First-principles data

pristine (100) surface of TiN, reaction MoF6 → MoF6* (between the inhibitors) at a full inhibitor layer of ethanol (bound by EtOH → C2H5O* + ½ H2; 6.7 per nm²), 1.78 nm² supercell / optB88-vdW//r2SCAN+rVV10 (remark: not checked against measurements) / reaction energy from the separated reactants to the adsorbed products: -1.82 eV
amorphous SiO₂ with 4.1 OH/nm², reaction [C4H9O3P]H* + MoF6 → [C4H9O3P]MoF5* + HF at a full inhibitor layer of butylphosphonic acid (bound by BuPO3H2 + OH* → PC4H10O3* + H2O; 3.4 per nm²), 1.45 nm² supercell / optB88-vdW//r2SCAN+rVV10 (remark: not checked against measurements; one patch of a glass that a learned potential made; the slab has a lower form) / ΔE_r for non-interacting reactants going to non-interacting products: 0.20 eV
amorphous Al₂O₃ with 7.2 OH/nm², reaction [C4H7O2]* + MoCl5 → Cl* + [C4H7O2]MoCl4* at a full inhibitor layer of butanoic acid (bound by nPrCOOH + OH* → C4H7O2* + H2O; 4.5 per nm²), less one molecule per cell,, 1.11 nm² supercell / optB88-vdW//r2SCAN+rVV10 (remark: not checked against measurements; one patch of a glass that a learned potential made; the reference layer relaxed to a lower form; the slab has a lower form) / reaction energy from the separated reactants to the adsorbed products: -0.14 eV
pristine W(110), reaction Ru(tmm)(CO)3 → Ru(tmm)(CO)2* + CO* (Ru(tmm)(CO)3 = tricarbonyl(trimethylenemethane)ruthenium) at a full inhibitor layer of acetic acid (bound by AcOH → C2H3O2* + ½ H2; 7.4 per nm²), less one molecule per cell,, 1.48 nm² supercell / optB88-vdW//r2SCAN+rVV10 (remark: not checked against measurements; the inhibitors move aside, over an unknown barrier) / reaction energy from the separated reactants to the adsorbed products: -0.23 eV
the reaction CO* → C* + O* on Ir(211) / r2SCAN+rVV10//rev-vdW-DF2 (remark: not checked against measurements) / reaction energy at infinite separation of the adsorbed species: 0.70 eV
the reaction CCHCHC(CC)CC* → CCHCHCCC* + C2* on Ru(10-11) / optB88-vdW//rev-vdW-DF2 (remark: not checked against measurements) / reaction energy at infinite separation of the adsorbed species: -0.30 eV
CH₃F* ⟶ CH₃* + F* at the Si-terminated (011) facet of PtSi (lattice constants b < a < c) / RPBE//rev-vdW-DF2 (remark: not checked against measurements) / reaction energy at infinite separation of the adsorbed species: -3.19 eV
the reaction SiClOC(CH3)(CHC(CH3)(O))* → SiOC(CH3)(CHC(CH3)(O))* + Cl* on Si-terminated IrSi(011) (axes b < a < c) / optB88-vdW//rev-vdW-DF2 (remark: not checked against measurements) / reaction energy at infinite separation of the adsorbed species: 0.37 eV
decomposition of adsorbed Rh(CO)₂ to adsorbed Rh(CO) and adsorbed CO on the Rh(111) surface / r2SCAN+rVV10//rev-vdW-DF2 (remark: this method puts whole depositions too far uphill; the slab's lower magnetic state isn't used) / reaction energy at infinite separation of the adsorbed species: 0.25 eV
the reaction CHC* + O* → C2* + OH* on Pt(111) / optB88-vdW//rev-vdW-DF2 (remark: not checked against measurements) / reaction energy at infinite separation of the adsorbed species: 0.88 eV
SiO* → O* + Si* on O-precovered Mo(110) (10.7 O atoms/nm²), surface cell area 1.12 nm² / optB88-vdW//rev-vdW-DF2 (remark: not checked against measurements; the layer has a lower arrangement that the search missed) / reaction energy at infinite separation of the adsorbed species: -0.26 eV
Ta(NH₃)Cl* → Ta(NH₃)* + Cl* on the N-terminated ε-TaN(101̄1) surface / r2SCAN+rVV10//rev-vdW-DF2 (remark: this method puts whole depositions too far uphill) / reaction energy at infinite separation of the adsorbed species: 0.16 eV
decomposition of surface-bound CH₃N(C)CH₃ to surface-bound CH₃N(C)CH₂ and hydrogen adatom on Cu(111) / optB88-vdW//rev-vdW-DF2 (remark: not checked against measurements) / reaction energy at infinite separation of the adsorbed species: 1.16 eV
amorphous InGaZnO₄ with 6.9 OH/nm², reaction O-H* + O-Zr(C5H5)(NMe2)2* → (O)2Zr(C5H5)(NMe2)* + HNMe2 (later ligand exchange; following O-H* + ZrCp(NMe2)3 → O-Zr(C5H5)(NMe2)2* + HNMe2; the grafted Zr is bonded to two O of the surface), 1.16 nm² surface cell / rev-vdW-DF2//r2SCAN+rVV10 (remark: not checked against measurements; may be largely strain; one patch of a glass that a learned potential made) / energy of reaction to the separated products: 1.43 eV / reaction energy ΔE before by-product desorption, products adsorbed: 0.25 eV / desorption energy of the volatile product: 1.18 eV
decomposition of surface-bound CoHCl to surface-bound CoCl and hydrogen adatom on Co(0001) / rev-vdW-DF2 (remark: this method puts whole depositions too far uphill) / reaction energy at infinite separation of the adsorbed species: -0.05 eV
amorphous HfO₂ with 6.7 OH/nm², reaction [C4H4N]* + HfCp(NMe2)3 → NMe2* + [C4H4N]Hf(C5H5)(NMe2)2 (HfCp(NMe2)3 = (cyclopentadienyl)tris(dimethylamido)hafnium) at a full inhibitor layer of pyrrole (bound by pyrrole + OH* → C4H4N* + H2O; 3.3 per nm²), 1.19 nm² supercell / HSE06-D3(BJ)//r2SCAN+rVV10 (remark: not checked against measurements; one patch of a glass that a learned potential made) / reaction energy from the separated reactants to the adsorbed products: -1.13 eV / ΔE_r for non-interacting reactants going to non-interacting products: 0.13 eV
the reaction CH2C* → CH2* + C* on Si-terminated hexagonal MoSi2(10-11) / r2SCAN+rVV10//rev-vdW-DF2 (remark: not checked against measurements) / reaction energy at infinite separation of the adsorbed species: -0.14 eV
dissociation of adsorbed SiH₂N(CH₃)₂ to adsorbed SiHN(CH₃)₂ and H on Sc/Si-terminated ScSi(010) (unit cell with c < a < b) / r2SCAN+rVV10//rev-vdW-DF2 (remark: not checked against measurements; the program warned about an electronic state) / reaction energy at infinite separation of the adsorbed species: -0.22 eV
*MoO₂(NH)Cl₂ → *MoO₂Cl₂ + *NH on β-Mo₂N(001) (Mo/N-terminated) / rev-vdW-DF2 (remark: this method puts whole depositions too far uphill) / reaction energy at infinite separation of the adsorbed species: -1.49 eV
reaction Ru(Me-amd)* + H* → Ru* + HMe-amd* on Ru/Si-terminated CsCl-type RuSi(110), HMe-amd: N,N'-dimethylacetamidine, Me-amd: N,N'-dimethylacetamidinate / r2SCAN+rVV10//rev-vdW-DF2 (remark: this method puts whole depositions too far uphill) / reaction energy at infinite separation of the adsorbed species: 0.45 eV
*Ni(CO)₃ decomposition to *Ni(CO)₂ + *CO over the Ni/Si-terminated (010) facet of NiSi (lattice constants b < a < c) / RPBE//rev-vdW-DF2 (remark: this method puts whole depositions too far uphill) / reaction energy at infinite separation of the adsorbed species: -0.43 eV
bare beta-Si₃N₄(0001), reaction HfCl3* → HfCl2* + Cl* (further dissociation; following HfCl4 → HfCl3* + Cl*; the grafted Hf is bonded to three N of the surface), 1.50 nm² surface cell / RPBE//r2SCAN+rVV10 (remark: not checked against measurements) / energy of the products relative to the reactants: 0.67 eV
Co(CO)₂(NO)* → Co(CO)₂* + NO* on Co/Si-terminated CoSi₂(110) / RPBE//rev-vdW-DF2 (remark: this method puts whole depositions too far uphill) / reaction energy at infinite separation of the adsorbed species: -0.31 eV
the reaction Al(N(CH3)2)3Cl* → Al(N(CH3)2)2Cl* + N(CH3)2* on Al/Ir-terminated IrAl(110) / RPBE//rev-vdW-DF2 (remark: this method puts whole depositions too far uphill) / reaction energy at infinite separation of the adsorbed species: -0.84 eV